{"formula": "monoclinic Cd4HgTe5", "sg": "Cm", "case": "neutral tellurium vacancy (site 4 of 5), 30-atom supercell, referenced to the pure elements", "xc": "r2SCAN+D3(BJ)", "formation energy [eV]": 2.05}
{"formula": "triclinic Ag2SnGeSi2P6", "sg": "P1", "xc": "r2SCAN", "average distance from Sn to its 4 nearest neighbors [angstrom]": 2.510}
{"formula": "trigonal Mn2Ga2Sn", "sg": "P-3m1", "xc": "optPBE-vdW", "net spin moment [μB per atom]": 0.91}
{"formula": "monoclinic Sc2Cr2CSi2", "sg": "C2/m", "xc": "r2SCAN", "volume [Å^3/atom]": 14.2}
{"formula": "orthorhombic Sr2Cu3ZnSn4", "sg": "C222", "xc": "r2SCAN", "DOS within ~0.4 eV of EF [states/eV per atom]": 0.332}
{"formula": "rhombohedral Co3AgPd2Sb6", "sg": "R-3", "xc": "PET-OMat-S (machine-learned potential)", "speed of sound (shear waves, polycrystal) [km s⁻¹]": 2.067, "elastic Debye temperature θD [K]": 257.0}
{"formula": "Sc6SiSe5", "case": "(010) film, slab thickness ca. 12 Å, Miller indices {110} referred to the underlying cubic lattice", "xc": "HSE06", "computed energy band gap [eV]": 0.00}
{"formula": "orthorhombic HfCoSi2", "sg": "Cmcm", "case": "(001) slab, t_film = 3.9 Å", "xc": "HSE06", "remark": "doubtful: it includes the strain energy of another functional's geometry", "surface energy [J/m^2]": 1.81}
{"formula": "Ba2MgSeO6", "sg": "Fm-3m", "case": "(110) surface, 5.6 Å film", "xc": "PBEsol", "ionization potential (IP) [eV]": 5.38}
{"formula": "orthorhombic SrAl2S4", "sg": "Cccm", "case": "germanium on the aluminum site, substitution level 1/12", "xc": "PBEsol", "total magnetic moment per cell [μB]": 0.999, "largest atomic spin magnetic moment [μB]": 0.186}
{"formula": "monoclinic CaLa2RuO6", "sg": "P21/c", "case": "tin on the calcium site, substitution level 1/4", "xc": "EV93", "total magnetic moment per cell [μB]": 5.999, "largest atomic spin magnetic moment [μB]": 1.421}
{"formula": "Co2AlSi2", "sg": "P-3m1", "case": "Au substituting for Co, 1 in 12", "xc": "HSE06", "DOS within ~0.4 eV of EF [states/eV per atom]": 0.177}
{"formula": "KTlO2", "sg": "R-3m", "case": "(11-20) surface, 3.4 Å film", "xc": "PBEsol", "CBM depth below vacuum [eV]": 3.00}
{"formula": "1T-HfS2", "sg": "P-3m1", "xc": "r2SCAN+D3(BJ)", "volume [Å^3/atom]": 22.3}
{"formula": "orthorhombic Pt2Cu", "sg": "Pnma", "case": "(001) slab, t_film = 16.2 Å", "xc": "MEAM (force field)", "surface energy [J/m^2]": 1.72}
{"formula": "G-phase Ti6Ni7Al16", "case": "zinc on the aluminum site (12-fold site), substitution level 1/16", "xc": "PET-OMat-S (machine-learned potential)", "substitution energy [eV]": 0.53}